Computed values

Task: estimate the mBEEF result for a neutral O interstitial in FrCu3S2 [P-3m1] (36-atom cell).
Answer: net spin moment of the cell 1.943 μB and largest spin moment on one atom 0.442 μB

Task: estimate the N12 result for bromine at the fluorine position (3-fold site) in CrNa2F4 [No. 14] (1 out of 16).
Answer: net spin moment of the cell 16 μB and largest spin moment on one atom 3.639 μB

Task: estimate the r2SCAN+D3(BJ) result for a neutral N vacancy (next to 3 Hf and 2 Zr) in Hf2ZrN4 [Cmcm] (42-atom cell) (remark: doubtful).
Answer: net spin moment of the cell 0.108 μB and largest spin moment on one atom 0.005 μB

Q: What does r2SCAN+D3(BJ)-ATM give for carbon at the oxygen position (site 3 of 3) in In2Si2O7 (indium disilicate) [No. 12] (1 out of 28) (remark: doubtful: the cell isn't fully relaxed)?
A: The net spin moment of the cell is 2 μB and the largest spin moment on one atom is 0.957 μB.